Computed values

DFT (r2SCAN) gives the bcc W Σ3(111)[1-10] symmetric tilt grain boundary with interstitial P (uniaxial tensile strain along the GB normal at 0 K with fixed transverse dimensions, one phosphorus atom per 0.17 nm² of GB, bicrystal of 30 sites, 4.5 Å wide at its narrowest, 14 Å between GBs, strain measured from the undoped bicrystal's length) (remark: less sure, as a step didn't converge; a rearranged structure's, as it gave way in part first, so it may depend much on the loading steps) a distance between the W-W neighbours that the load stretches most (at the highest stress) of 6.01 Å, a radius of the largest void, to the nearest nucleus (at the highest stress) of 2.6 Å and a largest lateral slip between neighbouring atoms (at the highest stress) of 2.3 Å.